Computed values

crystal; space group; case; functional; remark; result
η-AuSn₄; Ccce; (010) biaxial strain, ε = +1.6%; r2SCAN meta-GGA; -; lowest zone-centre optic mode frequency (negative when imaginary) 27.72 cm^-1
trigonal AcScTeO₆; P312; [0001] axis strained uniaxially by -1%; PBEsol+D3(BJ); -; lowest zone-centre optic mode frequency (negative when imaginary) 76.87 cm^-1
Nb4B2SnS; P-6m2; -; MACE-MPA-0 (machine-learned potential); -; lowest zone-centre optic mode frequency (negative when imaginary) 72.05 cm^-1
monoclinic Rb₂SnF₂Cl₄; C2/m; -; HSE06 hybrid DFT; -; lowest zone-centre optic mode frequency (negative when imaginary) -39.18 cm^-1
tetragonal Hf₃Zn; P4/mmm; -; optPBE-vdW; -; lowest zone-centre optic mode frequency (negative when imaginary) 82.31 cm^-1
orthorhombic ordered Ge₀.₅Si₄.₅C; Pmm2; -; DFT (PBEsol); -; lowest zone-centre optic mode frequency (negative when imaginary) 79.72 cm^-1
orthorhombic Cd₄SnS₃Se₂; Imm2; lattice parameters set to Pb₄SnS₃Se₂ values; PET-OMAD-S (machine-learned potential); -; lowest zone-centre optic mode frequency (negative when imaginary) -113.3 cm^-1
orthorhombic TaPd₂; Immm; -; DFT-LDA; -; lowest zone-centre optic mode frequency (negative when imaginary) 125.0 cm^-1
scheelite-type CaWO₄; -; [110]–[001] shear strain: +3.38%; HISS; -; lowest zone-centre optic mode frequency (negative when imaginary) 84.63 cm^-1
vacancy-ordered double perovskite Cs₂HfBr₆; Fm3̄m; lattice parameters set to Cs₂HfCl₆ values; HSE06 hybrid DFT; -; lowest zone-centre optic mode frequency (negative when imaginary) 36.86 cm^-1
rhombohedral KLuTe₂; R3̄m; -; r2SCAN meta-GGA; -; "lowest zone-centre optic mode frequency (negative when imaginary) 87.29 cm^-1; ⟨ε∞⟩ 5.911; isotropically averaged refractive index n(λ → ∞) 2.431; linear birefringence (e-ray index minus o-ray index) -0.390"
rhombohedral Al₇P₆Sb; R3m; -; DFT (PBEsol); -; lowest zone-centre optic mode frequency (negative when imaginary) 40.71 cm^-1
Ca2SnF8; C2/m; on the lattice of Sr2SnF8; DFT (PBEsol); -; lowest zone-centre optic mode frequency (negative when imaginary) 79.53 cm^-1
tetragonal Sn₂CGe; I4̄2d; -; PET-OMAD-S (machine-learned potential); -; lowest zone-centre optic mode frequency (negative when imaginary) 74.97 cm^-1
monoclinic Sn₂Si₃C₃; Pm; lattice parameters set to Ge₂Si₃C₃ values; DFT (PBEsol); -; lowest zone-centre optic mode frequency (negative when imaginary) 72.89 cm^-1
rhombohedral CaAgZn₂; R3m; -; DFT (PBEsol); -; "lowest zone-centre optic mode frequency (negative when imaginary) 53.89 cm^-1; phonon-limited in-plane resistivity ρab at room temperature 12.51 micro-ohm cm; phonon contribution to the c-axis resistivity at room temperature 33.87 micro-ohm cm; electron-phonon coupling parameter 0.649; electron mean free path at room temperature 6.744 nm"
orthorhombic CoGe; Pnma; -; DFT (PBEsol); -; lowest zone-centre optic mode frequency (negative when imaginary) 109.8 cm^-1
rhombohedral CaVO₂; R3̄m; -; r2SCAN meta-GGA; not the ground state; lowest zone-centre optic mode frequency (negative when imaginary) 210.9 cm^-1
monoclinic CaTa₂O₆; C2/m; -; DFT (PBEsol); -; "lowest zone-centre optic mode frequency (negative when imaginary) 113.9 cm^-1; ⟨ε∞⟩ 4.003; isotropically averaged refractive index n(λ → ∞) 2.001"
monoclinic Ti₆NbMoGe₄; C2/m; -; DFT (PBEsol); -; lowest zone-centre optic mode frequency (negative when imaginary) 100.7 cm^-1
monoclinic Cs₂KAc₃Te₆; C2/m; -; r²SCAN+D3(BJ); -; "lowest zone-centre optic mode frequency (negative when imaginary) 43.61 cm^-1; ⟨ε∞⟩ 5.101; isotropically averaged refractive index n(λ → ∞) 2.259"
monoclinic ordered Ga₀.₅Al₀.₅P; Cm; -; r2SCAN meta-GGA; -; "lowest zone-centre optic mode frequency (negative when imaginary) 88.47 cm^-1; ⟨ε∞⟩ 8.300; isotropically averaged refractive index n(λ → ∞) 2.881"
tetragonal NiAg₃; P4/mmm; -; EAM (force field); -; lowest zone-centre optic mode frequency (negative when imaginary) 84.51 cm^-1
tetragonal CaCdGe; P4/nmm; -; DFT (PBEsol); -; lowest zone-centre optic mode frequency (negative when imaginary) 85.75 cm^-1
tetragonal AlCdPt₂In₂; P4̄m2; lattice parameters set to MgCdPt₂In₂ values; PET-OMAD-S (machine-learned potential); -; lowest zone-centre optic mode frequency (negative when imaginary) 68.86 cm^-1
trigonal Zr₂C; P3̄m1; -; HSE06 hybrid DFT; -; lowest zone-centre optic mode frequency (negative when imaginary) 180.4 cm^-1
trigonal ZrSnSSe₃; P3m1; at a pressure of 0.5 GPa; HSE06+D3; -; lowest zone-centre optic mode frequency (negative when imaginary) 19.87 cm^-1
Au2SiSe3; Imm2; -; DFT (PBEsol); -; lowest zone-centre optic mode frequency (negative when imaginary) -25.24 cm^-1
monoclinic AgPt₅; C2/m; -; r2SCAN meta-GGA; -; lowest zone-centre optic mode frequency (negative when imaginary) 74.20 cm^-1
monoclinic BaAs₂; C2/c; -; r2SCAN meta-GGA; -; lowest zone-centre optic mode frequency (negative when imaginary) 47.49 cm^-1
cubic HfMnCoGe; F4̄3m; -; WC; -; lowest zone-centre optic mode frequency (negative when imaginary) 185.2 cm^-1
orthorhombic Mg₃Se₂Te; Imm2; -; r2SCAN meta-GGA; -; lowest zone-centre optic mode frequency (negative when imaginary) 62.96 cm^-1